[derived from r²SCAN and from AFQMC on cohesion (with the RPA's size correction)] Be2AlO2N (Cmc21): E_coh/V (AFQMC) = 0.749 eV/Å³